Computed values

Within DFT-PBEsol, Cd4 S1 Se3 (P4/mmm, #123) is found to have a DOS within ~0.2 eV of E_F of 0.262 states/eV per atom. Within DFT-PBEsol, Au3 Ni3 Sn2 (Pm, #6) (+1.6% biaxial strain in the (001) plane) is found to have a DOS within ~0.2 eV of E_F of 0.529 states/eV per atom, a strain energy of 1.626 meV/atom and a mean biaxial stress (tension positive) of 1.011 GPa.